{"compound": "NbVO₄(001) surface", "space_group": "I4₁/a", "system": "10.1 Å slab", "method": "HSE06", "net magnetic moment μ [μB/atom]": 0.33}
{"compound": "Mn₂MgF₆(0001) surface", "space_group": "R3̄", "system": "5.1 Å slab", "method": "r²SCAN+rVV10", "net magnetic moment μ [μB/atom]": 1.11}
{"compound": "Fe₃HoB₂", "space_group": "P6/mmm", "method": "mBEEF", "net magnetic moment μ [μB/atom]": 1.40}
{"compound": "Fe₂Ti₄As₃", "space_group": "Amm2", "method": "SOGGA", "net magnetic moment μ [μB/atom]": 0.30}
{"compound": "CrInO₂(112̄0) surface", "space_group": "R3̄m", "system": "7.5 Å slab", "method": "PBEsol", "net magnetic moment μ [μB/atom]": 0.64}
{"compound": "Ni₅FeMn₄", "space_group": "P4/mmm", "method": "PBEsol", "net magnetic moment μ [μB/atom]": 2.07}
{"compound": "TiCdInCl₆(112̄0) surface", "space_group": "P312", "system": "9.9 Å slab", "method": "HSE06", "net magnetic moment μ [μB/atom]": 0.11}
{"compound": "InNiCoSb(100) surface", "space_group": "P2₁", "system": "4.9 Å slab", "method": "HSE12s", "net magnetic moment μ [μB/atom]": 0.76}
{"compound": "ZnCo₄Hf₅(110) surface", "space_group": "P4/mmm", "system": "6.7 Å slab", "method": "PBEsol", "net magnetic moment μ [μB/atom]": 0.00}
{"compound": "Co3Cu4", "space_group": "R3", "method": "r²SCAN", "net magnetic moment μ [μB/atom]": 0.76}
{"compound": "hexagonal perovskite VCsCl₃(112̄0) surface", "system": "10.8 Å slab", "method": "r²SCAN", "remark": "not the ground state", "net magnetic moment μ [μB/atom]": 0.60}
{"compound": "NiPd₂(100) surface", "space_group": "C2/m", "system": "9.8 Å slab", "method": "HSE06", "net magnetic moment μ [μB/atom]": 0.60}
{"compound": "Ti3CoPd2", "space_group": "P4/mmm", "system": "(110) surface, 7.9 Å film", "method": "PBEsol", "net magnetic moment μ [μB/atom]": 0.11}
{"compound": "CaFeO2", "space_group": "P4/mmm", "method": "r²SCAN", "net magnetic moment μ [μB/atom]": 1.00}
{"compound": "Ni₉Pt₂Mn", "system": "(0001)-oriented slab, approx. thickness: 12 Å, orientation: {111} (parent cubic basis), substitution: Fe for outermost Ni", "method": "HSE06", "net magnetic moment μ [μB/atom]": 1.59}
{"compound": "GaCoFe", "space_group": "I4mm", "method": "HSE06", "net magnetic moment μ [μB/atom]": 1.52}
{"compound": "NbVTaTiO₈", "space_group": "Pmm2", "method": "AM05", "net magnetic moment μ [μB/atom]": 0.21}
{"compound": "Ti₂CoS₄(010) surface", "space_group": "C2/m", "system": "5.0 Å slab", "method": "PBEsol", "net magnetic moment μ [μB/atom]": 0.14}
{"compound": "Mn2ZrWO8", "space_group": "Cmmm", "method": "TASK", "remark": "not the ground state", "net magnetic moment μ [μB/atom]": 0.67}
{"compound": "CuGd₂O₄(100) surface", "space_group": "I4/mmm", "system": "5.8 Å slab", "method": "r²SCAN", "net magnetic moment μ [μB/atom]": 2.00}
{"compound": "TaGdNaKO₅(100) surface", "space_group": "P4/nmm", "system": "5.6 Å slab", "method": "HISS", "net magnetic moment μ [μB/atom]": 0.78}
{"compound": "Cr₆Ta₇", "system": "(101̄1)-oriented slab, around 8 angstroms thick, outermost chromium swapped out for cobalt", "method": "WC", "net magnetic moment μ [μB/atom]": 0.05}
{"compound": "CsCl-type TlSm", "method": "LDA (VWN)", "net magnetic moment μ [μB/atom]": 2.98}
{"compound": "IrRuMoO₆(112̄0) surface", "space_group": "P3m1", "system": "6.9 Å slab", "method": "PBEsol", "remark": "doubtful", "net magnetic moment μ [μB/atom]": 0.10}